Simulation summary

At the HSE06 level, an O-vacancy center near the interface of a nitrided SiO2 gate dielectric on polar-oriented 4H-SiC (in a-SiO2 at a distance of 2.0 Å from interface 1, where the 4H-SiC (0001) Si face meets nitrided SiO2, position coordinated to 2 Si) (remark: one site in one model; shallow levels aren't counted; the carrier is trapped on other atoms nearby; its rebonding leaves an atom further out short of a bond) shows a stable charge state for E_F at the 4H-SiC conduction band minimum of 0.00 e.